Calculated properties

HSE06-D3(BJ) on r²SCAN+rVV10 geometries run on one HF molecule on free-standing monolayer h-BN with a 16-atom hole (four rings, fused as in pyrene) whose 10 rim atoms each carry one H, the relaxed defect's two sides differ, and one is called the upper, in its physisorption well on the way out below finished: computed E_LUMO − E_HOMO at Γ (122 sheet atoms per periodic cell) = 5.78 eV
HSE06-D3(BJ) on r²SCAN+rVV10 geometries run on one Ne atom on free-standing monolayer 1H-MoS2 with a vacancy of one Mo and three of its S neighbours (cut from the upper face), physisorbed at its equilibrium site on the upper side (remark: the defect has reconstructed, with an atom moved to another site) finished: computed E_LUMO − E_HOMO at Γ (77 sheet atoms per periodic cell) = 1.43 eV
HSE06-D3(BJ) on r²SCAN+rVV10 geometries run on Ne/1H-MoTe2 (one Ne atom, free-standing monolayer, one top-side V_Te), physisorbed at its equilibrium site on the upper side finished: computed E_LUMO − E_HOMO at Γ (62 sheet atoms per periodic cell) = 1.37 eV
HSE06-D3(BJ) on r²SCAN+rVV10 geometries run on one Si atom on free-standing monolayer h-BN with a six-atom hole (one ring), where it lands finished: computed E_LUMO − E_HOMO at Γ (66 sheet atoms per periodic cell) = 2.27 eV
HSE06-D3(BJ) on r²SCAN+rVV10 geometries run on single Se atom on free-standing 1L h-BN with a 21.8° 5–7 tilt grain boundary and B–B bonds, site reached on arriving from below, the relaxed defect's two sides being inequivalent and one designated upper (remark: the gap may be that of the cell's other boundary) finished: computed E_LUMO − E_HOMO at Γ (96 sheet atoms per periodic cell) = 3.58 eV